Calculated properties

- Mg$_{3}$Zn$_{2}$O$_{5}$ [C2/m], (100) slab, 8.6-Å-thick slab: r2SCAN meta-GGA vacuum work function 5.13 eV
- LiCu$_{2}$Sn [P6$_{3}$/mmc], (10$\bar{1}$0) slab, 3.6-Å-thick slab: DFT-LDA vacuum work function 4.59 eV
- Ta$_{3}$NbS$_{8}$, free-standing 2D crystal: DFT-LDA theoretical band-gap energy 0.00 eV
- Nb$_{2}$CN [R$\bar{3}$m]: GGA-PBE average DOS within approximately ±0.4 eV of the Fermi level 0.332 states/eV per atom